MnFe5Ge3 (space group P-31m)
functional: DFT-r2SCAN
volume: 13 Å3/atom